{"formula": "ordered Hf₀.₅Zr₀.₅O₂", "sg": "Cmmm", "case": "Hf-site Be (BeHf)", "xc": "HSE06", "remark": "this charge state isn't settled", "d_min(Be–O), q = +2 [Å]": 1.58, "beryllium displacement from the lattice site in the +2 charge state [Å]": 0.84, "d_min(Be–O), q = +1 [Å]": 1.57, "beryllium displacement from the lattice site in the +1 charge state [Å]": 1.19, "d_min(Be–O), q = -2 [Å]": 1.59, "beryllium displacement from the lattice site in the -2 charge state [Å]": 1.07}
{"formula": "cyclo[C(CH)CCCHCH(O)] adsorbed on Ir(100)", "xc": "rev-vdW-DF2", "smallest bond length between C of the adsorbate and Ir of the surface [Å]": 2.02, "smallest bond length between O of the adsorbate and Ir of the surface [Å]": 2.17, "longest carbon-carbon bond length in the adsorbate [Å]": 1.57, "intra-adsorbate C–O bond length [Å]": 1.48}
{"formula": "amorphous Si₂N₂O terminated with 1.7 NH₂, 3.4 OH and 3.4 NH groups per nm²", "case": "etch step (*N)(*O)2Si(NH2) + HF(g) → (*O)2SiF(NH2) + *NH (HF breaking the Si-N back bond), 1.18 nm² slab cell, reaction at the Si with starting bonds of 1.63 and 1.64 Å to O and 1.71 and 1.72 Å to N, of which the 1.72 Å one is cleaved", "xc": "HSE06-D3(BJ)//r2SCAN+rVV10", "remark": "not checked against measurements; one patch of a glass that a learned potential made; one site of one small amorphous model; the surface is metastable, as it has a lower form", "initial-state adsorption energy E_ad (negative for binding) [eV]": -0.92}
{"formula": "HfO₂", "sg": "Pca2₁", "case": "Ti–Si complex (TiHf–SiHf), charge 0, C1 symmetry, local vibrational mode: the only one, mostly of atoms other than the defect's Si", "xc": "PBEsol at r2SCAN's lattice", "remark": "its lab check passed, but had no case like this; may lie within the host's longitudinal optical band", "harmonic vibrational frequency [cm⁻¹]": 796}